Calculations on TaSiC2 in R3m with rev-vdW-DF2 yield an average DOS within approximately ±0.2 eV of the Fermi level of 0.388 states/eV per atom and a mean carrier speed at the Fermi energy of 3.643 10⁵ m/s.
Calculations on a (10-10) surface slab of tantalum hemicarbide (Ta2C) (about 11 Å thick, with Nb for the outermost Ta) with rev-vdW-DF2 yield an average DOS within approximately ±0.2 eV of the Fermi level of 0.571 states/eV per atom.
With DFT-PBE, we obtain for tetragonal zirconium oxysulfide a calculated direct gap Eg,dir of 0.815 eV.
Calculations on NiPdGeSi in Pm with DFT-PBE yield an average DOS within approximately ±0.4 eV of the Fermi level of 0.297 states/eV per atom.
With rigid-ion Morse (force field), we obtain for the BaSrZr2O6(100) surface in I-42m (11.6 Å film) a γ_surf of 2.0 J m⁻².
With DFT-PBE, we obtain for a neutral Hf vacancy in HfGeO4 in Cmmm (48-atom cell) a calculated E_LUMO − E_HOMO of 0.000 eV.
Calculations on the M-yttrium tantalate(010) surface (16.6 Å film) with DFT-PBE yield an electron affinity χ of 3.5 eV.
Calculations on the TaNb2CN2(010) surface in Immm (8.8 Å film) with r²SCAN+rVV10 (remark: doubtful: it includes the strain energy of another functional's geometry) yield a γ_surf of 1.5 J m⁻².
With DFT-PBE, we obtain for the (100) surface of W2Mo in C2/m (14.3 Å film) a WF of 4.0 eV.
Calculations on a (111) film of TiH2 (about 8 Å thick, with I for the outermost H) with DFT-PBEsol yield an average DOS within approximately ±0.2 eV of the Fermi level of 0.472 states/eV per atom.
Calculations on the cotunnite-type thorium(IV) sulfide(001) surface (8.6 Å film) with DFT-PBEsol yield an electron affinity χ of 3.9 eV.
Calculations on a neutral vacancy on the Zn sublattice in MgZnO2 in P-4m2 (32-atom cell, from the pure elements) with DFT-r2SCAN yield a defect formation energy of 6.6 eV.